We ran ωB97X-D3(BJ) on gaseous ZrBr (name: zirconium monobromide) (remark: a ground state's spin is unsure) and found that its internuclear separation R(Zr–Br) is 2.504 Å. When gaseous ZrBr2 (name: zirconium dibromide) is calculated with ωB97X-D3(BJ), the Zr(center)–Br(ligand) distance is 2.495 Å and the angle Br-Zr-Br is 148 °.